We ran r²SCAN+D3(BJ)-ATM on monoclinic CH7P7O4 (Pc, No. 7) and found that its directional harmonic mean hole mass ⟨1/mh*⟩⁻¹ is 1.490 m_0.